First-principles data

Calculations on Nb7Zr8ScC16 (P-1) with GGA-PBEsol yield a ΔH_f of -0.80 eV per atom.

With a hydrogen-like model (on r2SCAN+rVV10's band mass), we obtain for Na on Hg's site in HgCdTeS (R3m) (remark: a hydrogen-like estimate) a HSE06 acceptor ionisation energy of the defect, measured from the top of the valence band of 0.05 eV and a HSE06 energy separation between the deepest defect level and the nearest band edge of 0.05 eV.

With r2SCAN, averaged at 300 K, over all directions, we obtain for CaCd4O5 (P-6m2) a direction-averaged hole mass of 1.34 m0.

Calculations on Ta11CrN12 (R32) (NSP calculation) with r²SCAN yield a mean atomic volume of 10.6 A^3/atom.

Calculations on the (001) surface of Mn2Rh (I4/mmm) (sites: 1) with RPA, on RPBE's structures yield a hydrogen adsorption energy in the random phase approximation of -0.33 eV.

Calculations on PtCs2C2 (P-3m1) with a fit to the RPA's screening (on r2SCAN's bands) yield a range-separation parameter μ of 1.12 Å⁻¹.

Calculations on the (011) face of OsEr2 (Pnma) with r²SCAN yield an electron work function of 2.91 eV.

Calculations on ZrLu2O5 (Cmcm) with r²SCAN yield a crystal density of 7.19 g/cc, a decomposition energy ΔE_d (compound minus competing phases) of 40 meV/atom and an E_coh of 7.32 eV per atom.

Calculations on the (121) face of RuTa4 (I4/m) with r2SCAN+rVV10 yield a surface energy per unit area of 3.08 J/m^2.

Calculations on B on C's site in rhombohedral Al4C3 (R-3m) with a hydrogen-like model (on r2SCAN+rVV10's band mass) (remark: a hydrogen-like estimate) yield an energy separation between the deepest defect level and the nearest band edge of 0.09 eV and a depth of the impurity acceptor level above the top of the valence band of 0.09 eV.

With rev-vdW-DF2, we obtain for InBiSe3 (P-3m1) (NSP calculation) a ΔH_f of -0.43 eV per atom.

Calculations on the (131) face of FeSiB (Cmcm) with r²SCAN yield a non-dissociative NH3 adsorption energy with the r2SCAN functional of -0.80 eV.

Calculations on LiNiNbO4 (P4322) with r2SCAN+U yield a modulus of elasticity in shear of 59 GPa and a Young's modulus of elasticity of 153 GPa.

With r²SCAN, we obtain for CdCu2Zr (Fm-3m) a lowest formation energy of an A_B + B_A antisite defect pair of 0.82 eV.

With r2SCAN+rVV10, we obtain for CoCeSb2 (P4/nmm) a crystal density of 8.04 g/cc, a decomposition energy ΔE_d (compound minus competing phases) of 42 meV/atom, an E_coh of 4.42 eV per atom and a total density of states (TDOS) at E_F of 0.96 per eV per atom.

With r2SCAN+rVV10, we obtain for GaCd2CuSe4 (I-4) a mean atomic volume of 24.7 A^3/atom.

With the study of a defect (r2SCAN+rVV10, against HSE06's band edges), we obtain for Sb on Te's site in Ga3AsTe2Se (Cm) a defect formation enthalpy at mid-gap E_F under the growth conditions most favourable to the defect of 0.83 eV.

Calculations on the (100) surface of Sr2Rh2Ga (C2/c) with r2SCAN+rVV10 yield an electron work function of 2.90 eV.

With r²SCAN, we obtain for the (21-31) face of Mo6AgS8 (R-3) (remark: perhaps lowered by a distortion) a surface energy per unit area of 0.60 J/m^2.

With r2SCAN+rVV10, we obtain for AgSbSe (Pnma) a computed E_g of 0.14 eV.

With GGA-PBEsol, we obtain for Mg2ZrIr3 (Cmmm) a crystal density of 12.75 g/cc, a decomposition energy ΔE_d (compound minus competing phases) of 6 meV/atom and a total density of states (TDOS) at E_F of 0.27 per eV per atom.

Calculations on Ruddlesden–Popper TiNdNaO4 (P-421m) with r²SCAN yield a modulus of elasticity in shear of 50 GPa and a Young's modulus of elasticity of 131 GPa.

Calculations on MgZnSn2O6 (R3) with r²SCAN yield a mean atomic volume of 11.2 A^3/atom.

Calculations on Al2Fe3La (Cmmm) with r²SCAN yield an incompressibility of 91 GPa.

Calculations on the (0001) surface of tetradymite (Bi2Te2S) (R-3m) with r2SCAN+rVV10 yield a depth of the conduction band minimum below the vacuum level in semilocal DFT of 4.62 eV and an E_vac − E_VBM (semilocal DFT) of 5.07 eV.

Calculations on interstitial Cu in CaSi2B2O8 (Pnma) with the study of a defect (r2SCAN, against HSE06's band edges) yield a defect formation enthalpy at mid-gap E_F under the growth conditions most favourable to the defect of 2.84 eV and a Cu_i formation energy (E_F at midgap, elemental Cu reference) of 2.84 eV.

With HSE06, we obtain for In31CuO32 (I4mm) a computed E_g of 1.36 eV.

Calculations on the (10-10) face of WTiZnBa3O9 (P63mc) with band alignment (HSE06, as a correction to r2SCAN) (remark: about 1.4 eV more on a face of like energy) yield a valence-band discontinuity ΔE_v seen by holes from InP (HSE06 hybrid functional) of -0.06 eV and a HSE06 barrier min(Φ_e, Φ_h) for injection from InP at the most stable surface of -0.06 eV.

Calculations on TaMgLaSrO6 (Pc) with r²SCAN yield a crystal density of 6.92 g/cc, a decomposition energy ΔE_d (compound minus competing phases) of -10 meV/atom and an E_coh of 6.63 eV per atom.

Calculations on BiAuO2 (P63/mmc) with HSE06 yield a computed E_g of 1.84 eV.

Calculations on the (001) surface of Sc5Te8 (C2/m) with r2SCAN+rVV10 yield a surface energy per unit area of 0.59 J/m^2.

Calculations on ZrRb2Te3 (P21/c) with r2SCAN+rVV10 yield a magnetization M of 0.00 μB per atom.